First-principles data

KUBS4 (space group P21/m) by r²SCAN -> onset of opposite-spin states below the top of the valence band 0.51 eV, CBM offset between the two spin channels 0.86 eV
monazite-type cerium(III) arsenate by r2SCAN+U -> onset of opposite-spin states below the top of the valence band 2.63 eV, CBM offset between the two spin channels 0.58 eV
CaMnTi8(PO4)12 (space group R-3) by r2SCAN+U -> onset of opposite-spin states below the top of the valence band 0.12 eV, CBM offset between the two spin channels 0.02 eV
CsPuGeSe4 (space group P-1) by r2SCAN+rVV10 -> onset of opposite-spin states below the top of the valence band 0.56 eV, CBM offset between the two spin channels 0.76 eV
KUI2Br8 (space group P-1) by r2SCAN+rVV10 -> onset of opposite-spin states below the top of the valence band 0.01 eV, CBM offset between the two spin channels 0.35 eV
BaNp2F11 (space group Ima2) by r2SCAN+U -> onset of opposite-spin states below the top of the valence band 2.57 eV, CBM offset between the two spin channels 0.81 eV
LiBaCrF6 (space group P2_1/c) by r2SCAN+U -> onset of opposite-spin states below the top of the valence band 2.22 eV, CBM offset between the two spin channels 0.84 eV
Ba2NpCmO6 (space group C2/m) by r2SCAN+U -> onset of opposite-spin states below the top of the valence band 1.65 eV, CBM offset between the two spin channels 0.68 eV